First-principles data

| compound | symmetry | method | interband ε2 (3 eV) | interband ε2 (5 eV) |
|---|---|---|---|---|
| Ti$_3$Nb | #194 | DFT-r2SCAN | 19 | 8.3 |